PET-OMAD-S (machine-learned potential) run on orthorhombic HfSSe (Pnma, #62) finished: shear modulus (VRH average) = 38.80 GPa, Hill-averaged Young's modulus = 100.4 GPa, Hill-averaged Poisson ratio = 0.293, longitudinal sound speed in the polycrystalline material = 4.120 km/s, isotropic aggregate V_S = 2.228 km/s, elastic Debye temperature θ_D = 270.5 K
PET-MAD-S 1.6 (machine-learned potential) run on MgZn3TeSe3 (Pm) finished: shear modulus (VRH average) = 24.43 GPa, Hill-averaged Young's modulus = 63.46 GPa, Hill-averaged Poisson ratio = 0.299, longitudinal sound speed in the polycrystalline material = 4.191 km/s, isotropic aggregate V_S = 2.244 km/s, elastic Debye temperature θ_D = 255.1 K
PET-OMat-S (machine-learned potential) run on orthorhombic W2CuRh (Pmm2, #25) finished: shear modulus (VRH average) = 60.07 GPa, Hill-averaged Young's modulus = 166.6 GPa, Hill-averaged Poisson ratio = 0.387, longitudinal sound speed in the polycrystalline material = 4.617 km/s, isotropic aggregate V_S = 1.986 km/s, elastic Debye temperature θ_D = 273.6 K
DFT-PBEsol run on tetragonal Cs4RbCuO2Te (P4/mmm, #123) finished: shear modulus (VRH average) = 7.40 GPa, Hill-averaged Young's modulus = 19.79 GPa, C11 = 35.78 GPa, C12 = 9.19 GPa, C13 = 13.78 GPa
DFT-PBEsol run on tetragonal GaIn2As2Sb (I-4m2, #119) finished: shear modulus (VRH average) = 25.68 GPa, Hill-averaged Young's modulus = 66.39 GPa, C11 = 91.60 GPa, C12 = 26.75 GPa, C13 = 41.54 GPa, C33 = 76.90 GPa
MACE-MPA-0 (machine-learned potential) run on tetragonal CaAgGa2Ge (I4mm, #107) finished: shear modulus (VRH average) = 18.11 GPa, Hill-averaged Young's modulus = 48.79 GPa, C11 = 64.92 GPa, C12 = 38.75 GPa, C13 = 44.88 GPa, C33 = 110.8 GPa
MACE-MPA-0 (machine-learned potential) run on monoclinic Sr4PbTe4Se (Cm, #8) finished: shear modulus (VRH average) = 22.11 GPa, Hill-averaged Young's modulus = 55.03 GPa, highest Γ-point phonon frequency of the simulation cell = 125.6 cm-1, Sr4PbSe5–Sr4PbTe5 mixing energy (I4/m endmembers as reference) = 7.890 meV atom⁻¹, Hill-averaged Poisson ratio = 0.244, longitudinal sound speed in the polycrystalline material = 3.520 km/s
vdW-DF3-opt2 run on cubic RbVN2 (Fd-3m, #227) finished: shear modulus (VRH average) = 37.40 GPa, Hill-averaged Young's modulus = 100.8 GPa, C11 = 140.2 GPa, C12 = 94.37 GPa, C44 = 51.97 GPa, Hill-averaged Poisson ratio = 0.347
DFT-PBEsol run on orthorhombic Pb2TiSe2S2 (Fmm2, #42) finished: shear modulus (VRH average) = 12.83 GPa, Hill-averaged Young's modulus = 34.01 GPa, Hill-averaged Poisson ratio = 0.325, longitudinal sound speed in the polycrystalline material = 2.990 km/s, isotropic aggregate V_S = 1.522 km/s
SevenNet-0 (machine-learned potential) run on monoclinic Al2B2AsBi3 (C2, #5) finished: shear modulus (VRH average) = 13.51 GPa, Hill-averaged Young's modulus = 38.01 GPa, Hill-averaged Poisson ratio = 0.406, longitudinal sound speed in the polycrystalline material = 3.562 km/s, isotropic aggregate V_S = 1.417 km/s, elastic Debye temperature θ_D = 165.7 K
DFT-PBEsol run on rhombohedral In3Ga2B2P7 (R3m, #160) finished: shear modulus (VRH average) = 40.31 GPa, Hill-averaged Young's modulus = 104.0 GPa, C11 = 122.4 GPa, C12 = 58.40 GPa, C13 = 47.96 GPa, C33 = 201.1 GPa
CAM-B3LYP run on monoclinic Rb2LaYO4 (P2/m, #10) finished: shear modulus (VRH average) = 43.39 GPa, Hill-averaged Young's modulus = 110.0 GPa, highest Γ-point phonon frequency of the simulation cell = 494.3 cm-1, Hill-averaged Poisson ratio = 0.268, longitudinal sound speed in the polycrystalline material = 5.140 km/s, isotropic aggregate V_S = 2.896 km/s
MACE-MPA-0 (machine-learned potential) run on hexagonal TiNiIn (P-62m, #189) finished: shear modulus (VRH average) = 43.33 GPa, Hill-averaged Young's modulus = 116.9 GPa, C11 = 186.4 GPa, C12 = 116.0 GPa, C13 = 106.6 GPa, C33 = 144.8 GPa
DFT-PBEsol run on orthorhombic CuInSTe (I212121, #24) finished: shear modulus (VRH average) = 22.23 GPa, Hill-averaged Young's modulus = 59.47 GPa, Hill-averaged Poisson ratio = 0.338, longitudinal sound speed in the polycrystalline material = 4.014 km/s, isotropic aggregate V_S = 1.986 km/s, elastic Debye temperature θ_D = 227.3 K
PET-OMat-S (machine-learned potential) run on MgRuIrGa (F-43m) finished: shear modulus (VRH average) = 75.28 GPa, Hill-averaged Young's modulus = 197.5 GPa, C11 = 241.1 GPa, C12 = 141.8 GPa, C44 = 99.48 GPa, Hill-averaged Poisson ratio = 0.312
PET-OMAD-S (machine-learned potential) run on tetragonal Sn4CdSe5 (I4/m, #87) finished: shear modulus (VRH average) = 20.43 GPa, Hill-averaged Young's modulus = 54.44 GPa, Hill-averaged Poisson ratio = 0.333, longitudinal sound speed in the polycrystalline material = 3.570 km/s, isotropic aggregate V_S = 1.789 km/s, elastic Debye temperature θ_D = 202.8 K
DFT-PBEsol run on Cs2PtF2Br2 (Pmm2) finished: shear modulus (VRH average) = 6.82 GPa, Hill-averaged Young's modulus = 17.38 GPa, Hill-averaged Poisson ratio = 0.275, longitudinal sound speed in the polycrystalline material = 2.078 km/s, isotropic aggregate V_S = 1.159 km/s
DFT-PBEsol run on Rb3GaP2O8 (C2/m) finished: shear modulus (VRH average) = 34.44 GPa, Hill-averaged Young's modulus = 89.02 GPa, Hill-averaged Poisson ratio = 0.292, longitudinal sound speed in the polycrystalline material = 5.199 km/s, isotropic aggregate V_S = 2.816 km/s
PET-OMAD-S (machine-learned potential) run on orthorhombic GaB4P4Sb (Imm2, #44) finished: shear modulus (VRH average) = 85.85 GPa, Hill-averaged Young's modulus = 210.9 GPa, Hill-averaged Poisson ratio = 0.228, Vickers hardness H_V from an empirical formula = 12.96 GPa, longitudinal sound speed in the polycrystalline material = 7.618 km/s, isotropic aggregate V_S = 4.521 km/s
DFT-PBEsol run on trigonal K2BiF6 (P-3m1, #164) finished: shear modulus (VRH average) = 10.97 GPa, Hill-averaged Young's modulus = 28.72 GPa, C11 = 43.87 GPa, C12 = 19.32 GPa, C13 = 17.06 GPa, C33 = 33.11 GPa
SevenNet-l3i5 (machine-learned potential) run on Sr2ThLi2Te5 (C2/m) finished: shear modulus (VRH average) = 12.79 GPa, Hill-averaged Young's modulus = 33.46 GPa, Hill-averaged Poisson ratio = 0.308, longitudinal sound speed in the polycrystalline material = 2.925 km/s, isotropic aggregate V_S = 1.540 km/s, elastic Debye temperature θ_D = 160.5 K
DFT-PBEsol run on cubic LiPd2H (Fd-3m, #227) finished: shear modulus (VRH average) = 12.58 GPa, Hill-averaged Young's modulus = 35.93 GPa, C11 = 98.75 GPa, C12 = 76.49 GPa, C44 = 13.64 GPa, Hill-averaged Poisson ratio = 0.429
DFT-PBEsol run on fluorite-type BaBr2 finished: shear modulus (VRH average) = 10.33 GPa, Hill-averaged Young's modulus = 27.62 GPa, C11 = 48.85 GPa, C12 = 17.95 GPa, C44 = 7.84 GPa
PET-OMat-S (machine-learned potential) run on monoclinic AgCuZn4 (C2/m, #12) finished: shear modulus (VRH average) = 18.19 GPa, Hill-averaged Young's modulus = 51.18 GPa, Hill-averaged Poisson ratio = 0.406, longitudinal sound speed in the polycrystalline material = 3.756 km/s, isotropic aggregate V_S = 1.491 km/s, elastic Debye temperature θ_D = 205.6 K
PET-OMat-S (machine-learned potential) run on cubic NiCuTe (F-43m, #216) finished: shear modulus (VRH average) = 17.66 GPa, Hill-averaged Young's modulus = 50.11 GPa, C11 = 118.7 GPa, C12 = 95.20 GPa, C44 = 23.21 GPa, Hill-averaged Poisson ratio = 0.419
DFT-PBEsol run on Rb2SrCd2O4 (C2/m) finished: shear modulus (VRH average) = 24.69 GPa, Hill-averaged Young's modulus = 63.13 GPa, Hill-averaged Poisson ratio = 0.278, longitudinal sound speed in the polycrystalline material = 3.941 km/s, isotropic aggregate V_S = 2.184 km/s
PET-OMat-S (machine-learned potential) run on Ta10CoIr (C2/m) finished: shear modulus (VRH average) = 72.08 GPa, Hill-averaged Young's modulus = 193.7 GPa, highest Γ-point phonon frequency of the simulation cell = 187.5 cm-1, Ta5Ir–Ta5Co mixing energy (Cmmm endmembers as reference) = 1.149 meV atom⁻¹, Hill-averaged Poisson ratio = 0.344, longitudinal sound speed in the polycrystalline material = 4.274 km/s
PET-OMat-S (machine-learned potential) run on K2NaTlI4 (P2/m) finished: shear modulus (VRH average) = 5.98 GPa, Hill-averaged Young's modulus = 15.51 GPa, Hill-averaged Poisson ratio = 0.298, longitudinal sound speed in the polycrystalline material = 2.310 km/s, isotropic aggregate V_S = 1.240 km/s, elastic Debye temperature θ_D = 117.3 K
DFT-PBEsol run on orthorhombic K2PdS2 (Cmc21, #36) finished: shear modulus (VRH average) = 14.43 GPa, Hill-averaged Young's modulus = 38.20 GPa, Hill-averaged Poisson ratio = 0.324, longitudinal sound speed in the polycrystalline material = 4.036 km/s, isotropic aggregate V_S = 2.059 km/s
Stillinger-Weber (force field) run on tetragonal Hg3ZnTe4 (I-42m, #121) finished: shear modulus (VRH average) = 15.68 GPa, Hill-averaged Young's modulus = 42.12 GPa, C11 = 60.61 GPa, C12 = 36.59 GPa, C13 = 36.78 GPa, C33 = 60.60 GPa
MACE-MPA-0 (machine-learned potential) run on Be2CdZnO4 (P3m1) finished: shear modulus (VRH average) = 43.49 GPa, Hill-averaged Young's modulus = 118.0 GPa, C11 = 175.8 GPa, C12 = 94.96 GPa, C13 = 100.2 GPa, C33 = 340.7 GPa
SevenNet-l3i5 (machine-learned potential) run on tetragonal Zn2Hg3Te5 (I-4m2, #119) finished: shear modulus (VRH average) = 14.39 GPa, Hill-averaged Young's modulus = 38.22 GPa, C11 = 61.42 GPa, C12 = 18.06 GPa, C13 = 31.72 GPa, C33 = 48.33 GPa